Compound	Symmetry	System	Theory	Remark	Result
SrZnO2	P3121, no. 152	-	DFT-PBEsol	-	m_h* (harmonic average over directions) 2.769 mₑ; Voigt–Reuss–Hill shear modulus 30.51 GPa; VRH-averaged elastic modulus E 83.13 GPa; C11 148.5 GPa; C12 94.51 GPa
Ca2La2AlGaS8	Pm	-	WC	-	m_h* (harmonic average over directions) 0.607 mₑ
Ba4PI5	C2/m, no. 12	-	optB88-vdW	doubtful	m_h* (harmonic average over directions) 0.826 mₑ
Cs2AgAs	Cmcm, no. 63	-	DFT (r2SCAN)	-	m_h* (harmonic average over directions) 1.231 mₑ; Voigt–Reuss–Hill shear modulus 6.69 GPa; VRH-averaged elastic modulus E 17.88 GPa; Voigt-Reuss-Hill Poisson ratio ν_VRH 0.337; longitudinal wave velocity of the polycrystalline aggregate 2.325 km s⁻¹; S-wave velocity of the polycrystalline material 1.154 km s⁻¹
Cd2Sn2P3Sb	C2	-	DFT (r2SCAN)	-	m_h* (harmonic average over directions) 0.105 mₑ
Na2LaYTe3S	Pm, no. 6	-	optB88-vdW	-	m_h* (harmonic average over directions) 0.453 mₑ
MgHg3STe3	Amm2	-	hybrid DFT (HSE06)	-	m_h* (harmonic average over directions) 0.123 mₑ
BeCd3Te3Se	R3m, no. 160	-	DFT (r2SCAN)	-	m_h* (harmonic average over directions) 0.372 mₑ; Voigt–Reuss–Hill shear modulus 18.57 GPa; VRH-averaged elastic modulus E 49.27 GPa; alloy formation enthalpy from the P-43m parent compounds BeCd3Se4 and BeCd3Te4 12.76 meV per atom; Voigt-Reuss-Hill Poisson ratio ν_VRH 0.326; longitudinal wave velocity of the polycrystalline aggregate 3.596 km s⁻¹
ScBiSb2Se6	Cm, no. 8	-	r2SCAN+D3(BJ)	-	m_h* (harmonic average over directions) 0.458 mₑ
InGaS3	Cmc21, no. 36	-	rev-vdW-DF2	-	m_h* (harmonic average over directions) 0.767 mₑ
Sr3CoC3P2N	Pm, no. 6	-	DFT (r2SCAN)	doubtful	m_h* (harmonic average over directions) 0.744 mₑ
SnGe2SiSeS7	P1, no. 1	-	DFT-PBEsol	-	m_h* (harmonic average over directions) 0.927 mₑ; Voigt–Reuss–Hill shear modulus 12.54 GPa; VRH-averaged elastic modulus E 31.00 GPa; highest phonon frequency at q = 0 for the cell used in the calculation 532.9 cm^-1; alloy formation enthalpy from the P2 parent compounds SnGe2SiSe8 and SnGe2SiS8 6.462 meV per atom; Voigt-Reuss-Hill Poisson ratio ν_VRH 0.236
Bi2Sb4S3Te6	Cm, no. 8	-	r2SCAN+D3(BJ)	-	m_h* (harmonic average over directions) 0.366 mₑ
Ca3GeN3	R-3, no. 148	-	DFT (r2SCAN)	-	m_h* (harmonic average over directions) 1.260 mₑ; Voigt–Reuss–Hill shear modulus 56.31 GPa; VRH-averaged elastic modulus E 137.7 GPa; C11 165.0 GPa; C12 43.32 GPa; C13 47.82 GPa
Sr2B4SnPbS12	P-1, no. 2	-	BEEF-vdW	doubtful	m_h* (harmonic average over directions) 0.875 mₑ
Pb2FeTaO6	I4/m	-	rMS-RPBEl	not the ground state; doubtful	m_h* (harmonic average over directions) 0.712 mₑ
Tl2HfSe3	P21/m, no. 11	nanosheet, 1 layer	rVV10	-	m_h* (harmonic average over directions) 0.434 mₑ
KRhSe2	P-3m1	-	hybrid DFT (HSE06)	doubtful	m_h* (harmonic average over directions) 1.149 mₑ
Ba4CaMg3Ge4	Pm, no. 6	-	DFT (r2SCAN)	doubtful	m_h* (harmonic average over directions) 0.483 mₑ
Mg2Al3InTe8	Pm, no. 6	-	hybrid DFT (HSE06)	-	m_h* (harmonic average over directions) 0.509 mₑ; alloy formation enthalpy from the Ama2 parent compounds MgAl2Te4 and MgIn2Te4 5.194 meV per atom
YIn2GaAl3N7	Cm	-	mBJ	doubtful	m_h* (harmonic average over directions) 0.932 mₑ
TlNO2	P3121, no. 152	-	hybrid DFT (HSE06)	doubtful	m_h* (harmonic average over directions) 1.321 mₑ
K4NiPdTe4	C2/m, no. 12	-	DFT (r2SCAN)	-	m_h* (harmonic average over directions) 2.247 mₑ; Voigt–Reuss–Hill shear modulus 10.54 GPa; VRH-averaged elastic modulus E 27.78 GPa; alloy formation enthalpy from the Immm parent compounds K2PdTe2 and K2NiTe2 -0.944 meV per atom; Voigt-Reuss-Hill Poisson ratio ν_VRH 0.318; longitudinal wave velocity of the polycrystalline aggregate 3.028 km s⁻¹
Ag2GeSTe2	Cmc21, no. 36	-	r2SCAN+SOC	doubtful: the gap is so narrow that the bands may be inverted	m_h* (harmonic average over directions) 1.058 mₑ
Rb2PdSSe	Imm2, no. 44	-	mBEEF	doubtful	m_h* (harmonic average over directions) 1.335 mₑ
Ba2HfSe4	I4/mmm, no. 139	-	DFT (LDA)	-	m_h* (harmonic average over directions) 0.693 mₑ
Mg2Zn2SiGeO8	Cm, no. 8	-	DFT (r2SCAN)	doubtful	m_h* (harmonic average over directions) 3.372 mₑ
CsRbNaAs	P63mc, no. 186	-	DFT (r2SCAN)	doubtful	m_h* (harmonic average over directions) 1.138 mₑ
Ga3BP4	Pmm2	-	DFT-PBEsol	-	m_h* (harmonic average over directions) 0.235 mₑ; Voigt–Reuss–Hill shear modulus 65.11 GPa; VRH-averaged elastic modulus E 159.8 GPa; Voigt-Reuss-Hill Poisson ratio ν_VRH 0.227; empirically predicted hardness H_V 9.831 GPa; longitudinal wave velocity of the polycrystalline aggregate 6.756 km s⁻¹
CaSn2Te3	P-3m1	-	DFT (LDA)	-	m_h* (harmonic average over directions) 0.142 mₑ
In3VO4	Imm2, no. 44	-	DFT-PBEsol	-	m_h* (harmonic average over directions) 0.374 mₑ
Sr2CaP4	Fdd2, no. 43	-	TASK	-	m_h* (harmonic average over directions) 1.450 mₑ